First-principles data

With r²SCAN ΔSCF on r²SCAN+rVV10 geometries, we obtain for a surface O atom (bonded to 3 La, and to Hf of the adsorbate; 0.2 Å above the adsorbate-free surface's top heavy atom) beside intact adsorbed Hf(NMe2)4 on pristine hexagonal La₂O₃(0001) (coverage 0.83 per nm²) (remark: its lab check passed, but had no case like this; the substrate's O line converged slowly) an initial-state part of the O 1s shift (relative to the substrate's own line) of 0.51 eV.